Compound, Symmetry, Theory, Remark, Result
Cu3Ag, "P4/nmm, no. 129", DFT (r2SCAN), -, V/N 13 Å3/atom
GaInSc6N8, "C2, no. 5", AM05, doubtful: it includes the strain energy of another functional's geometry, formation energy referenced to the C2/c phases of Sc3InN4 and Sc3GaN4 7.200 meV atom⁻¹